Computed values

Formula  Space group  Case  Theory  Remark  Result
Pca2₁ ZrO₂ with 6.25% Sc on cation sites, compensated by vacancies on 1.56% of O sites  -  ε_biax = +3%, (111) film, one Zr₃₀Sc₂O₆₃ SQS, monodomain, axes: 1 long, 3 along P (P = 0 in fluorite)  DFT-PBEsol  not checked against measurements; the polar phase is strongly distorted  piezoelectric constant d33,f of a clamped film (along its normal) 9.43 pm/V
β-trisilicon tetranitride  No. 176  Ce-for-Si substitution  r2SCAN with HSE06 band edges  less sure for a partly filled d or f shell; the carriers may be the host's own; a charge may not be stable; the host's gap may be too narrow; not checked against measurements  transition level above valence band (+1/0) 0.68 eV; transition level below conduction band (+1/0) 5.09 eV
methylated silica glass (SiCOH) with three Si atoms per methyl group (simulation cell Si₃₀C₁₀O₅₅H₃₀)  -  reaction Si-O + H2O → Si-OH + H-O of one molecule with one Si-O bond, one site selected for low final-state energy, d(Si–O) = 1.63 Å, ∠Si–O–Si = 151°, attacked Si with 3 O and 1 C neighbors, leaving O with 2 Si  r2SCAN on r2SCAN+rVV10 geometries  the same calculation in r2SCAN+rVV10 missed its lab check on reaction energies; the glass is a bond-switching model  reaction energy (from the free gas and the empty glass, negative if favourable) -0.64 eV
germanium  -  interstitial F atom neighboring a single vacancy, M_tot = 1 μ_B at q = 0, M_tot = 2 μ_B at q = -1  DFT-r2SCAN  the spin is unsure; depends on the cell's size; such values missed their lab check  emission width at 0 K (electron capture at charge 0) 0.06 eV; emission width at 0 K (hole capture at charge -1) 0.03 eV
solid Zr(C15H28N3)(hmds)(NMe2)2 (C15H28N3 has SMILES CN(C)C(=NC1CCCCC1)[N-]C1CCCCC1)  -  molecular crystal, SG P1̄, 2 f.u./primitive cell  r2SCAN+rVV10//rev-vdW-DF2  the same calculation in rev-vdW-DF2 missed its lab check on differences between like compounds  static sublimation energy (no vibrations) 166.2 kJ/mol; sublimation enthalpy at 298 K (estimated as the static energy minus 2RT) 161.2 kJ/mol
the reaction AlH3Cl* → AlH2Cl* + H* on Al-terminated θ-CuAl2(001)  -  -  harmonic transition-state theory on rev-vdW-DF2  this method missed its lab check on barriers  log10 of the forward rate constant in s⁻¹ (200 °C) 8.3; log10 of the forward rate constant in s⁻¹ (300 °C) 9.3; log10 of the forward rate constant in s⁻¹ (400 °C) 10.0; log10 of the backward rate constant in s⁻¹ (300 °C, per site at unit coverages) 10.7
Pca2₁ HfO₂ with 6.25% Pr on cation sites, compensated by vacancies on 1.56% of O sites  -  no applied stress, one SQS realization with cell contents Hf₃₀Pr₂O₆₃  r2SCAN+rVV10  not checked against measurements  Hill bulk modulus 211 GPa; Hill shear modulus 108 GPa
α-quartz SiO2  P3221  Ga on Si's site, with the pure elements as reservoirs  rev-vdW-DF2 with HSE06 band edges  not converged with the cell's size; not checked against measurements  formation energy with Fermi level in mid gap 3.70 eV; most stable charge with Fermi level in mid gap -1 e
ScF₃ bulk phase  Pm-3m  etch reaction ScF3(s) + HI(g) → ScF2I(g) + HF(g)  r2SCAN+rVV10  -  overall reaction energy per atom removed 3.92 eV
atomic S on the Co/Si-terminated CoSi(100) surface  -  1.3 S atoms/nm², most stable site  r2SCAN+rVV10 on rescaled rev-vdW-DF2 geometries  the same calculation in rev-vdW-DF2 missed its lab check on pure metals; the slab may have a lower magnetic state; the clean slab may be magnetic  adsorption energy (S taken from gaseous H2S minus H2, negative if exothermic) -1.48 eV
amorphous In-Ga-Zn-O (In:Ga:Zn = 4:2:3)  -  O atom (bonded to 3 In; 3.50 Å from the defect) at an O vacancy holding one H (charge +1; as H on metal; the missing O was bonded to 1 In, 1 Ga and 2 Zn; nearest metals Zn at 1.8 Å, Zn at 2.1 Å, In at 2.5 Å, Ga at 2.9 Å and Zn at 3.4 Å)  LAK on r2SCAN geometries  such values missed their lab check; a learned potential made the glass  quadrupole coupling C_Q of ¹⁷O 5.24 MHz
glassy InGaZnO₄  -  In atom (with a share of the trapped electrons; neighbours O at 2.15, 2.20, 2.35 and 2.37 Å; nearest metal Zn at 2.88 Å; 1.84 Å from the defect) at an O vacancy (charge 0; the missing O was bonded to 2 In and 1 Zn; nearest metals Zn at 1.7 Å, In at 1.8 Å, In at 2.2 Å, Zn at 2.7 Å and Zn at 3.1 Å)  LAK on r2SCAN geometries  such values missed their lab check, which had only other elements; a learned potential made the glass  quadrupole coupling C_Q of ¹¹⁵In 289 MHz; field-gradient asymmetry η 0.70
anatase TiO2 with 2 Sc for Ti and 1 O vacancy in 24 formula units  -  lowest arrangement found, stress-free, space group Pmm2, the ideal anatase cell's axes a ≤ b  r2SCAN+rVV10  this method missed its lab check  soft-mode frequency along a 257 cm-1; soft-mode frequency along b 252 cm-1; soft-mode frequency along c 323 cm-1; soft-mode share of the ionic permittivity along a 0.33; soft-mode share of the ionic permittivity along b 0.49; soft-mode share of the ionic permittivity along c 0.41
formation of Ti(CH₂)(CH₃)* and an adsorbed hydrogen atom from Ti(CH₃)₂* on silicon-terminated C49-type TiSi₂(021) (Miller indices for a < c < b)  -  -  r2SCAN+rVV10//rev-vdW-DF2  this method puts whole depositions too far uphill; a bond is so stretched that an adsorbate may be little more than its pieces  reaction energy (each species adsorbed separately) -0.32 eV
aluminium nitride  -  vacancy-mediated Y diffusion on the Al sublattice, path: the lowest for long-range travel within one plane, charge -3  DFT-r2SCAN  not checked against measurements  migration barrier 2.85 eV
gaseous Zr(OtBu)3  -  name: tris(tert-butoxo)zirconium  ωB97X-D3(BJ)  -  Hirshfeld charge on the Zr atom 0.61 e; Hirshfeld charge on each tert-butoxo ligand -0.21 e; Hirshfeld spin population on the Zr atom 0.94; Hirshfeld spin population on each tert-butoxo ligand 0.02
(2×1)-reconstructed silicon (100) surface with one fluorine atom bonded to each dimer atom  -  one impact of a neutral 5 eV H atom, incident along the normal, on a line that passes 1.31 Å from Si 2.5 Å below the top and 0.63 Å from Si 3.9 Å below the top, slab at 0 K, depths below the host's highest atom, negative above it  r2SCAN molecular dynamics  one trajectory, not a mean  kinetic energy of the slab (at 0.3 fs) 0.00 eV; kinetic energy of the slab (at 2.3 fs) 0.00 eV; kinetic energy of the slab (at 4.4 fs) 0.00 eV; kinetic energy of the slab (at 6.4 fs) 0.00 eV; kinetic energy of the slab (at 8.5 fs) 0.00 eV; kinetic energy of the slab (at 10.5 fs) 0.00 eV
amorphous In-Ga-Zn-O (In:Ga:Zn = 2:1:2)  -  In atom (bonded to 5 O; 3.98 Å from the defect) at an O vacancy (charge 0; the missing O was bonded to 1 In, 1 Ga and 2 Zn; nearest metals Zn at 1.5 Å, Ga at 1.7 Å, In at 1.9 Å, Zn at 2.6 Å and Zn at 3.6 Å)  DFT-r2SCAN  not checked against measurements; a learned potential made the glass; with the core hole its sign may differ  initial-state In 1s binding-energy shift (relative to its element's mean in the defect-free film) -0.03 eV; initial-state In 1s binding-energy shift (relative to the same atom without the defect) -0.01 eV
gaseous RuFCl⁺  -  quartet, cation of: chlorofluororuthenium  ωB97X-D3(BJ)  -  zero-point energy 0.085 eV
gas-phase reaction GeMe3(OSiH3) → GeMe2(OSiH3) + Me  -  -  PBE0-D3(BJ)  -  Ge-C distance to the leaving ligand in the reactant 1.942 Å; total Wiberg-Mayer bond order to the leaving ligand 0.89; relaxed force constant of the bond that breaks 262 N/m; Bader charge on the leaving ligand in the reactant -0.38 e; electronic dissociation energy to unrelaxed fragments 378 kJ/mol
gas-phase negative ion formation via e⁻ + IrBr(CO)₂ → Ir(CO)₂⁻ + Br  -  -  CCSD(T)//ωB97X-D3(BJ)  not checked against measurements  thermochemical threshold energy at 0 K 1.26 eV
amorphous In-Ga-Zn oxide (In:Ga:Zn = 1:2:1)  -  Zn atom (bonded to 4 O; 2.88 Å from the defect) at interstitial H (charge -1; as a hydroxyl; nearest metals Zn at 2.3 Å, Ga at 2.4 Å, Zn at 2.9 Å, In at 2.9 Å and Ga at 3.0 Å)  DFT-r2SCAN  not checked against measurements; a learned potential made the glass; metals trap two of the electrons, and in HSE06 such forms are almost never as stable as charge +1; includes a lasting rearrangement of the glass; without the cell's charged background, about 0.2 eV higher per unit of positive charge; with the core hole its sign may differ  initial-state Zn 1s binding-energy shift (relative to its element's mean in the defect-free film) 0.02 eV; initial-state Zn 1s binding-energy shift (relative to the same atom without the defect) -0.06 eV
4H-SiC (0001̄) surface with all dangling bonds capped by H  -  reaction SiH2(g) + H* → SiH3* (insertion in a surface bond) at a surface C atom, surface cell area 0.98 nm²  rev-vdW-DF2//r2SCAN+rVV10  not checked against measurements; a structure isn't fully relaxed  transition-state energy (relative to the separated reactants) 0.02 eV
the gas-phase dissociative electron attachment e⁻ + GaMe2(OMe) → GaMe(OMe)⁻ + CH3  -  -  r2SCAN-D4//ωB97X-D3(BJ)  not checked against measurements  thermochemical threshold energy at 0 K 1.57 eV
bare molybdenum(110)  -  reaction [C5H7O2]* + MoCl5 → Cl* + [C5H7O2]MoCl4* at a full inhibitor layer of acetylacetone (enol) (bound by Hacac → C5H7O2* + ½ H2; 3.3 per nm²), 1.54 nm² surface unit cell  optB88-vdW//r2SCAN+rVV10  not checked against measurements  reaction energy (from the separated reactants to the adsorbed products) -1.53 eV
encounter complex of MoCl₅ and SiH₃OSiOSiH₃ on the gas-phase pathway to Mo(SiCl(OSiH₃)₂)Cl₄  -  doublet; second reactant: a molecular model of a twofold Si, which is a silylene; surface modeled: silica  PW6B95-D3(BJ)//ωB97X-D3(BJ)  not checked against measurements  enthalpy at 298 K relative to the separated reactants -68.7 kJ/mol
rubidium hexabromoantimonate(IV)  No. 225  r2SCAN-relaxed structure  r2SCAN + Boltzmann transport with a constant mean free path  this method missed its lab check; without dispersion, so weakly bound layers or chains may lie too far apart  apparent carrier density from the size of the mean Hall coefficient at 295 K 1.07 ×10²² cm⁻³; Hall mobility at 295 K per nm of mean free path 0.900 cm²/(V s)
RhAl(110) slab, Al/Rh-terminated, with adsorbed atomic O  -  -  optB88-vdW//rev-vdW-DF2  the same calculation in rev-vdW-DF2 missed its lab check  formation energy (against H2O(g) and H2(g)) -0.73 eV
the gas-phase addition MoO2(acac)2 + HCl → MoO(acac)2(OH)Cl  -  acac: acetylacetonate  ωB97M-V//ωB97X-D3(BJ)  not checked against measurements; part of the path wasn't followed, so the barrier may be higher  activation enthalpy at 298 K (from separated reactants, singlet path) 70.3 kJ/mol
niobium tin carbide MAX phase  -  monocrystalline, zero surface specularity, mean over crystallographic orientations  PBEsol + a Boltzmann size-effect model  not checked against measurements; its bulk resistivity comes from a calculation that missed its lab check  thin-film resistivity at 295 K (5 nm thick) 28.2 μΩ cm; thin-film resistivity at 295 K (10 nm thick) 22.2 μΩ cm; thin-film resistivity at 295 K (20 nm thick) 19.1 μΩ cm; thin-film resistivity at 295 K (50 nm thick) 17.3 μΩ cm
stack of hcp titanium (0001) topped by hcp ruthenium (0001)  -  lowest-energy of 3 small configurations, bottom to top, 13:16 surface-cell matching, strain up to 1.1%, close-packed rows rotated 14° between crystals, ~50% of atoms randomly swapped between the two interface planes  r2SCAN + Landauer transport  this method missed its lab check on sharp joins of pure metals; the mixing is imposed, and needn't be stable; may not be converged  specific resistance 2.27 fΩ m²; mean electron reflection probability (incident from the lower Ti) 54.6 %; mean electron reflection probability (incident from the upper Ru) 82.2 %; Landauer conductance per area 0.3018 ×10¹⁵ S/m²
gas-phase reaction WOCl4(PH3) → WOCl4 + PH3  -  -  CCSD(T)//PBE0-D3(BJ)  -  bond dissociation enthalpy at 298 K 43.4 kJ/mol